Computed values

## Ti diffusion along the (11-23)[1-100] symmetric tilt grain boundary in hcp Ru
DFT-r2SCAN results
remark: this method missed its lab check; may depend on the cell's width
Q along [11-2-2] (formation + migration): 2.70 eV
minimum activation energy over directions, referenced to bulk diffusion: -2.40 eV
segregation-corrected activation energy difference, Qgb + E_seg − Q_bulk (easiest direction): -3.22 eV